Computed values

Crystal; Symmetry; System; Functional; Remark; Result
wurtzite GaN; P63mc; Ca on Ga's site next to a vacancy of N, charge +2; r2SCAN meta-GGA; such values missed their lab check; "mean N 1s BE shift vs. defect-free bulk in the initial-state approximation (2 atoms 2.7 Å from the defect centre, lower-valued of 2 groups at this distance) -0.28 eV; N 1s BE shift vs. defect-free bulk in the initial-state approximation (single atom 2.7 Å from the defect centre, higher-valued of 2 environments at this distance) -0.21 eV; N 1s XPS binding energy shift from the pristine host (initial-state approximation, one atom 3.0 Å away from the defect center) 1.15 eV; initial-state chemical shift of the N 1s binding energy with respect to the defect-free host, averaged over 4 atoms located 3.3 Å from the center of the defect 1.19 eV; N 1s XPS binding energy shift from the pristine host (initial-state approximation, one atom 3.9 Å away from the defect center) 1.18 eV"
sinoite (Si2N2O); -; C-vacancy pair (C_N–Va_N), net charge +2 e; r2SCAN meta-GGA; such values missed their lab check; "N 1s BE shift vs. defect-free bulk in the initial-state approximation (single atom 3.6 Å from the defect centre, higher-valued of 2 environments at this distance) 1.86 eV; O 1s XPS binding energy shift from the pristine host (initial-state approximation, one atom 4.0 Å away from the defect center) 1.86 eV; N 1s XPS binding energy shift from the pristine host (initial-state approximation, one atom 4.1 Å away from the defect center) 1.51 eV; N 1s XPS binding energy shift from the pristine host (initial-state approximation, one atom 4.2 Å away from the defect center) 0.78 eV; N 1s XPS binding energy shift from the pristine host (initial-state approximation, one atom 5.7 Å away from the defect center) 2.54 eV"